| Formula | Case | Method | Remark | Molecular adsorption energy (negative if bound) [eV] |
|---|---|---|---|---|
| bare W(110) | bis(ethylcyclopentadienyl)ruthenium adsorbed on a full inhibitor layer of butanal (bound by butanal → C4H7O* + ½ H2; 4.0 per nm²), less one molecule per cell,, 1.48 nm² cell | r2SCAN+rVV10 | not checked against measurements | -0.98 |
| hydroxylated hexagonal La2O3(0001), with 10.0 OH per nm² | aniline adsorbed, 1.20 nm² cell | rev-vdW-DF2//r2SCAN+rVV10 | not checked against measurements; includes a rearrangement of the surface; the slab has a lower form; the surface has many forms, and lower ones may exist | -0.91 |
| a-Ta2O5 slab with 4.7 surface OH per nm² | MoCl5 adsorbed on a full inhibitor layer of aniline (bound by aniline + OH* → C6H6N* + H2O; 3.9 per nm²), less one molecule per cell,, lateral cell area: 1.27 nm² | optB88-vdW//r2SCAN+rVV10 | not checked against measurements; one patch of a glass that a learned potential made; the adsorbed precursor is ionized, so this holds only at about one per cell; the slab has a lower form | -1.10 |
| a-Al2O3 slab with 7.2 surface OH per nm² | H2O adsorbed on a full inhibitor layer of ethanol (bound by EtOH + OH* → C2H5O* + H2O; 5.4 per nm²), lateral cell area: 1.11 nm² | rev-vdW-DF2//r2SCAN+rVV10 | r2SCAN+rVV10 missed its lab check on layers' densities and losses; one patch of a glass that a learned potential made; the reference surface relaxed to a lower form; the slab has a lower form | -0.76 |
| a-SiO2 slab with 4.1 surface OH per nm² | HfCl4 adsorbed on a full inhibitor layer of benzotriazole (bound by benzotriazole + OH* → C6H4N3* + H2O; 2.1 per nm²), less one molecule per cell,, lateral cell area: 1.45 nm² | rev-vdW-DF2//r2SCAN+rVV10 | not checked against measurements; one patch of a glass that a learned potential made; the reference layer relaxed to a lower form; the slab has a lower form | -1.15 |
| hydroxylated monoclinic ZrO2(-111), with 4.5 bridging OH per nm², carrying the product of O-H* + RuO4 → O-RuO3(OH)* | H2 adsorbed, lateral cell area: 1.33 nm² | rev-vdW-DF2//r2SCAN+rVV10 | not checked against measurements | -0.07 |
| clean (111) facet of Cu | (dimethylamino)dimethyl(octyl)silane adsorbed, lateral cell area: 1.48 nm² | optB88-vdW//r2SCAN+rVV10 | not checked against measurements; crowded by its periodic images | -1.68 |
| amorphous Si3N4 with 4.3 NH2 and 4.3 NH per nm² | MoO2Cl2 adsorbed on a full inhibitor layer of 1,2-ethanedithiol (bound by ethanedithiol + NH2* → C2H5S2* + NH3; 3.4 per nm²), 1.16 nm² cell | optB88-vdW//r2SCAN+rVV10 | not checked against measurements; one patch of a glass that a learned potential made; the reference layer relaxed to a lower form; the slab has a lower form | -0.70 |
| clean (0001) facet of Ru | HfCl4 adsorbed on a full inhibitor layer of diethyl disulfide (bound by Et2S2 → 2 C2H5S*; 2.5 per nm²), lateral cell area: 1.57 nm² | rev-vdW-DF2//r2SCAN+rVV10 | not checked against measurements; it binds more strongly between the inhibitors; the inhibitors move aside, over an unknown barrier | -0.43 |
| a-WO3 surface (4.1 OH nm⁻²) representing the native oxide of tungsten | MoOCl4 adsorbed, lateral cell area: 1.46 nm² | HSE06-D3(BJ)//r2SCAN+rVV10 | not checked against measurements; one patch of a glass that a learned potential made | -1.12 |
| clean (0001) facet of Co | HfCl4 adsorbed on a full inhibitor layer of acetic acid (bound by AcOH → C2H3O2* + ½ H2; 6.8 per nm²), lateral cell area: 1.47 nm² | optB88-vdW//r2SCAN+rVV10 | not checked against measurements | -0.45 |
| amorphous TiO2 with 4.1 OH per nm² | tricarbonyl(trimethylenemethane)ruthenium adsorbed on a full inhibitor layer of pyridine (bound by pyridine + H* → C5H6N*; 1.4 per nm²), less one molecule per cell,, 1.46 nm² cell | optB88-vdW//r2SCAN+rVV10 | not checked against measurements; one patch of a glass that a learned potential made | -0.81 |